At the DFT-PBE level, the (010) surface of LiZrNbCu (Pmm2) (19.5 Å film) shows a surface energy of 1.35 J/m². At the DFT-PBEsol level, cubic MnS$_2$(001) surface (Pa-3, no. 205) (10.9 Å thick film) shows a surface energy of 1.21 J/m². According to r²SCAN+rVV10, orthorhombic HfTiGe$_2$Si$_2$(110) surface (F222, no. 22) (6.4 Å thick film) has a surface energy of 1.79 J/m². According to PET-MAD-S 1.6 (machine-learned potential), hexagonal AgIn(11-20) surface (P-6m2, no. 187) (6.3 Å thick film) has a surface energy of 0.56 J/m². At the r²SCAN+rVV10 level, monoclinic Co$_3$NiSi$_2$(010) surface (P2$_1$/m, no. 11) (3.7 Å thick film) (remark: doubtful: it includes the strain energy of another functional's geometry) shows a surface energy of 2.73 J/m². At the RPBE level, orthorhombic Ir$_2$NiSi$_6$(100) surface (Immm, no. 71) (5.9 Å thick film) (remark: doubtful: it includes the strain energy of another functional's geometry) shows a surface energy of 1.29 J/m². According to PET-OMat-S (machine-learned potential), the (010) surface of Al2B3P5 (Cm) (3.4 Å film) has a surface energy of 0.73 J/m². At the MEAM (force field) level, the (110) surface of FeCoMnNi (P4mm) (8.2 Å film) shows a surface energy of 1.51 J/m². At the DFT-PBEsol level, the (100) surface of rutile-type ZrO2 (P42/mnm) (9.8 Å film) shows a surface energy of 1.27 J/m². As measured, ZrO2 (amorphous) has a mean surface energy of 0.7 J/m² (surface enthalpy, derived from calorimetric data). At the DFT-r2SCAN level, rhombohedral TaW$_3$(0001) surface (R-3m, no. 166) (3.7 Å thick film) (remark: doubtful: it includes the strain energy of another functional's geometry) shows a surface energy of 3.53 J/m². At the DFT-PBEsol level, trigonal CSi$_3$(11-20) surface (P3m1, no. 156) (8.4 Å thick film) shows a surface energy of 0.73 J/m². At the PBE+D3 level, rhombohedral Ca$_2$NF(11-20) surface (R-3m, no. 166) (3.5 Å thick film) (remark: doubtful: it includes the strain energy of another functional's geometry) shows a surface energy of 1.15 J/m². According to r²SCAN+D3(BJ)-ATM, the (001) surface of stishovite (SiO2) (P42/mnm) (5.4 Å film) has a surface energy of 1.21 J/m². Measurements on SiO2 (amorphous) find a mean surface energy of 0.259 J/m² (296 K, surface in air, HF solution calorimetry). According to DFT-r2SCAN, orthorhombic WNb(010) surface (Cmmm, no. 65) (9.1 Å thick film) (remark: doubtful: it includes the strain energy of another functional's geometry) has a surface energy of 2.78 J/m². According to DFT-PBEsol, tetragonal Cs$_2$FI(100) surface (P4/mbm, no. 127) (13.1 Å thick film) has a surface energy of 0.14 J/m². According to DFT-PBEsol, rhombohedral Cd$_2$SSe(11-20) surface (R-3m, no. 166) (4.0 Å thick film) (remark: doubtful: it includes the strain energy of another functional's geometry) has a surface energy of 0.53 J/m². According to rev-vdW-DF2, the (11-20) surface of Re3N (P-6m2) (4.2 Å film) (remark: doubtful: it includes the strain energy of another functional's geometry) has a surface energy of 4.10 J/m². At the LDA (VWN) level, rock-salt TiN(001) surface (Fm-3m, no. 225) (12.7 Å thick film) (remark: doubtful: it includes the strain energy of another functional's geometry) shows a surface energy of 1.72 J/m². According to PET-OMat-S (machine-learned potential), orthorhombic BaSi(001) surface (Cmcm, no. 63) (22.5 Å thick film) has a surface energy of 0.46 J/m². According to DFT-r2SCAN, the (001) surface of θ-Al2O3 (C2/m) (5.5 Å film) has a surface energy of 1.16 J/m². As measured, Al2O3 (phase not stated) has a mean surface energy of 0.905 J/m² (polycrystal). At the DFT-PBE level, tetragonal Co$_2$Pd(110) surface (I4/mmm, no. 139) (7.5 Å thick film) shows a surface energy of 1.92 J/m². At the DFT-PBEsol level, WZ InAs(10-10) surface (11.2 Å thick film) shows a surface energy of 0.48 J/m². When InAs (F-43m) is measured, the surface energy is 0.43 J/m² (single crystal, (110) face, indentation). According to DFT-PBEsol, hexagonal HfN(11-20) surface (P6$_3$mc, no. 186) (3.5 Å thick film) has a surface energy of 1.07 J/m². At the DFT-PBEsol level, the (010) surface of Sc3Al2N5 (Immm) (6.6 Å film) shows a surface energy of 1.21 J/m². According to PET-OMat-S (machine-learned potential), orthorhombic WMo$_2$Si$_6$(001) surface (C222, no. 21) (6.6 Å thick film) has a surface energy of 1.75 J/m². According to SevenNet-l3i5 (machine-learned potential), orthorhombic PtNiGeSi(100) surface (Pmn2$_1$, no. 31) (5.3 Å thick film) has a surface energy of 1.24 J/m². At the MACE-MPA-0 (machine-learned potential) level, tetragonal Ta$_2$WRu(110) surface (P4/mmm, no. 123) (6.7 Å thick film) shows a surface energy of 2.67 J/m². According to PET-OMat-S (machine-learned potential), monoclinic RuPtGeSi(001) surface (P2$_1$, no. 4) (4.9 Å thick film) has a surface energy of 1.40 J/m². At the PBE+D3 level, the (11-20) surface of GaBSb2 (P3m1) (6.0 Å film) (remark: doubtful: it includes the strain energy of another functional's geometry) shows a surface energy of 0.52 J/m². According to DFT-PBEsol, orthorhombic TiNiSi$_2$(001) surface (Pmmn, no. 59) (9.7 Å thick film) has a surface energy of 1.37 J/m². According to DFT-r2SCAN, the (100) surface of Ba5P4 (Pnma) (8.3 Å film) (remark: doubtful: it includes the strain energy of another functional's geometry) has a surface energy of 0.54 J/m². At the DFT-PBE level, the (001) surface of CrSi (P213) (6.8 Å film) (remark: doubtful: it includes the strain energy of another functional's geometry) shows a surface energy of 2.18 J/m².